First-principles data

At the r²SCAN-D4//ωB97X-D3(BJ) level, the gas-phase dissociative ionization e⁻ + SnH2I2 → SnHI2 + H⁺ + 2 e⁻ (remark: not checked against measurements) shows a reaction threshold energy from thermochemistry at 0 K of 16.34 eV.